Computed values

Q: What does PBEsol give for the (001) surface of alpha-MoSi2 in I4/mmm (11.7 Å film)?
A: The work function φ is 4.48 eV.
In experiments on MoSi2 (I4/mmm), the work function is 4.73 eV.

Q: What does revPBE give for the (001) facet of HfNi4As2 in P42/mnm (slab thickness = 7.5 Å)?
A: The work function φ is 4.27 eV.

Q: What does r2SCAN give for the (001) facet of WGeSi in Cmcm (slab thickness = 9.3 Å)?
A: The work function φ is 4.43 eV.

Q: What does rev-vdW-DF2 give for the (100) facet of Zr2Au in I4/mmm (slab thickness = 9.9 Å)?
A: The work function φ is 3.68 eV.

Task: estimate the r2SCAN result for the (010) facet of orthorhombic indium monosulfide (slab thickness = 16.0 Å).
Answer: work function φ 4.49 eV

Task: estimate the PBE result for the (010) surface of AuAl in P21/m (8.7 Å film).
Answer: work function φ 4.19 eV

Q: What does r2SCAN give for the (001) surface of Pt in Fm-3m (3.9 Å film)?
A: The work function φ is 5.82 eV.
Measurements on Pt (Fm-3m) find a work function of 5.7 eV (approximate value).

Task: estimate the PBE result for the (100) facet of TiVW2N2 in Imm2 (slab thickness = 6.3 Å).
Answer: work function φ 3.95 eV